DFT results

ScAgPdIn in F-43m / r2SCAN+rVV10 / volume: 18 Å³ per atom
Zn2Hg2MgSe5 in I-4m2, #119 / PET-OMAD-S (machine-learned potential) / volume: 26 Å³ per atom
Ge2C in I-4m2, #119 / GFN1-xTB (tight binding) / volume: 16 Å³ per atom
AlZn3La2 in Cm, #8 / r2SCAN+SOC / volume: 23 Å³ per atom